Within optB88-vdW//PBE0-D3(BJ), the gas-phase reaction Cu(hfac)2 → Cu(hfac) + hfac (hfac: hexafluoroacetylacetonate) (remark: not checked against measurements) is found to have a heat of reaction, ΔH, at 298 K of 306.7 kJ mol⁻¹. the gas-phase ion-pair formation e⁻ + CF3CF=CHF → CF3CFCH⁺ (rearranged) + F⁻ + e⁻ (parent molecule: (Z)-1,2,3,3,3-pentafluoropropene) was studied in r2SCAN-D4//ωB97X-D3(BJ) (remark: not checked against measurements), where its Eth (thermochemical, 0 K) equals 9.54 eV. Within r2SCAN ΔSCF on r2SCAN+rVV10 geometries, a Cl atom (bonded to Mo, and to Ti of the surface) of intact adsorbed MoO2Cl2 on bare anatase TiO2(101) (coverage 0.86 per nm²) (remark: not checked against measurements; partly dissociated, with a bond stretched by over 18%) is found to have a ΔBE(Cl 2p3/2) vs. Cl bonded to Mo in MoO2Cl2(g) of -2.86 eV, a Cl 2p3/2 BE shift, initial-state part (reference: Cl bonded to Mo in gas-phase MoO2Cl2) of -1.31 eV and a final-state effect on the Cl 2p3/2 core-electron binding energy shift from Cl bonded to Mo in gaseous MoO2Cl2 of -1.55 eV. Within optB88-vdW//rev-vdW-DF2, CH3CH2CH2CH2_ad → CH3CH2CH2CH_ad + H_ad on Al-terminated γ-TiAl (110) (remark: the same calculation in rev-vdW-DF2 missed its lab check) is found to have an activation energy from the adsorbed reactant of 0.89 eV. Within PBE0-D3(BJ), gaseous Ta(NEtMe)5 is found to have an electric dipole moment of 0.83 D, a HOMO eigenvalue of -5.45 eV, a calculated HOMO/LUMO gap, ΔEH-L of 5.16 eV, an E_ZPVE of 1453.5 kJ mol⁻¹, an entropy at 298 K and standard pressure of 787 J/(mol K) and a harmonic wavenumber of the strongest infrared band of 1022 cm-1. W replacing one Rh atom at a depth of 0.8 Å in Si-terminated RhSi(011) (MnP structure) (unit cell with b < a < c) was studied in BEEF-vdW on rescaled rev-vdW-DF2 geometries (remark: the same calculation in rev-vdW-DF2 missed its lab check on pure metals), where its reaction energy ΔE for host + W(s) → W-substituted host + Rh(s) equals 2.88 eV and its segregation energy relative to the equivalent site 3.3 Å below the surface (negative if this site is favored) equals 0.51 eV. the Fe⁺ + S + 2e⁻ channel of gas-phase FeS electron ionization was studied in r2SCAN-D4//ωB97X-D3(BJ) (remark: not checked against measurements; a ground state's spin is unsure), where its Eth (thermochemical, 0 K) equals 11.65 eV. Within HSE06-D3(BJ)//r2SCAN+rVV10, the etch step (*Si)2(*SiF)GeF + H(g) → (*Si)2GeHF + *SiF• (H• breaking the Ge-Si dimer bond, from the Ge side) on Si0.5Ge0.5(100)-(2×1), with one F on each dimer atom (at a site where one Ge atom starts bonded to F at 1.74, Si at 2.40, Si at 2.41, Si at 2.46 Å, 1.22 nm² cell) (remark: not checked against measurements; one random arrangement of the alloy) is found to have a reaction energy from the separated reactants to the product of -1.33 eV. Within rev-vdW-DF2//r2SCAN+rVV10, the reaction NH3(g) → NH2* + H* (dissociative adsorption; NH2 goes to the Ga atom and H to the N atom) at two bonded surface atoms (bare Ga and bare N) on adsorbate-free Al0.25Ga0.75N(10-10) (periodic surface cell, 1.29 nm²) (remark: r2SCAN+rVV10 missed its lab check on barriers; one random arrangement of the alloy) is found to have a relative energy of the transition state (zero = separated reactants) of -0.70 eV and a reverse reaction barrier of 1.24 eV. Within r2SCAN, the recoil ejection of SiH from the surface of initially clean Si(100)-p(2×2) (asymmetric dimers) with 3.4 H/nm² added (entire SiH fragment knocked perpendicularly away from the surface, initially held by 3 Si–Si bonds with its Si atom 1.39 Å lower than the highest atom, lateral cell area 1.18 nm², 0 K) is found to have a mean length of its Si-Si bonds to the surface (before the kick) of 2.37 Å, a Si-H bond length within the group (before the kick) of 1.49 Å and a total QTAIM charge of the group prior to recoil of 0.10 e. the gas-phase reaction AuCl(thf) → AuCl + THF (thf: tetrahydrofuran) was studied in PBE0-D3(BJ), where its d(Au-O) to the leaving ligand in the reactant equals 2.099 angstrom, its total Wiberg-Mayer bond order to the leaving ligand equals 0.25, its reciprocal of the compliance constant of the bond that breaks equals 152 N/m, its QTAIM charge of the leaving ligand in the reactant equals 0.14 e and its electronic bond dissociation energy without fragment relaxation equals 141 kJ mol⁻¹. Within HSE06 on r2SCAN geometries, an O atom (bonded to 1 In, 1 Ga and 1 Zn; 3.29 Å from the defect) at an O vacancy holding two H (charge 0; as two H on metals; the missing O was bonded to 2 In and 1 Zn; nearest metals In at 2.0 Å, Zn at 2.1 Å, In at 2.1 Å, Zn at 3.6 Å and Zn at 3.6 Å) in InGaZnO4 in a low-density amorphous state at 5.53 g/cm³ (remark: such values missed their lab check; a learned potential made the glass) is found to have a ¹⁷O C_Q of 5.49 MHz. The band of the O-C stretch of CH3 bonded to O (mixed with the bend of OH bonded to two Al and Hf; one mode per cell) at the reacting site after the step O-H* + Hf(MeCp)2Me(OMe) → O-Hf(MeCp)2(OMe)* + CH4 on hydroxylated α-Al2O3(0001), with 15.3 bridging OH per nm² (1.4 nm² cell) was studied in PBEsol (remark: not checked against measurements; the product may have lower forms), where its absolute IR intensity A per cell (E-field perpendicular to the surface) equals 19 km/mol. An O atom (bonded to 2 In and 2 Zn; 3.34 Å from the defect) at an O vacancy (charge 0; the missing O was bonded to 2 In and 2 Zn; nearest metals Zn at 1.6 Å, In at 1.9 Å, In at 2.2 Å, Zn at 2.4 Å and In at 3.5 Å) in amorphous In-Ga-Zn oxide (In:Ga:Zn = 2:1:1) was studied in r2SCAN (remark: not checked against measurements; a learned potential made the glass; with the core hole its sign may differ), where its O 1s binding energy shift in the initial-state approximation, relative to the O mean in the pristine film equals 0.21 eV and its ΔEB(O 1s, initial state) with respect to the same site in the defect-free cell equals 0.12 eV. Within rev-vdW-DF2//r2SCAN+rVV10, the reaction Ru(EtCp)2 → C14H17Ru* + H* (by C-H scission; Ru(EtCp)2 = bis(ethylcyclopentadienyl)ruthenium) at a full inhibitor layer of HCOOH (bound by HCOOH → CHO2* + ½ H2; 7.6 per nm²), less one molecule per cell, on clean Ru(0001) (simulation cell cross-section 1.57 nm²) (remark: not checked against measurements) is found to have a reaction energy from the separated reactants to the adsorbed products of 0.74 eV. Within RPBE//rev-vdW-DF2, a (102)-oriented surface of tungsten disilicide (WSi2) in I4/mmm, no. 139 (outer planes as cut: Si/W/Si/Si at depths of 0.0/0.4/0.8/1.2 Å, axes: 3.2 × 3.2 × 7.9 Å) (remark: not checked against measurements) is found to have a γ_surf of 2.16 J/m2.